Calculated properties

GaP, (10-10) film, about 10 Å thick, with N for the outermost P; AM05; computed minimum direct energy gap 0.869 eV
hexagonal YZrCo$_6$B$_4$ in P6/mmm; AM05 (remark: doubtful: it includes the strain energy of another functional's geometry); YCo$_3$B$_2$–ZrCo$_3$B$_2$ mixing energy (P6/mmm endmembers as reference) 6.781 meV/atom
trigonal Mg$_5$ZnO$_6$ in P31m; DFT (r2SCAN); lattice constant a 5.665 Å; c lattice constant 5.082 Å
VTaO4 in I-4m2, (100) surface, 5.8 Å film; DFT (PBEsol); workfunction 3.86 eV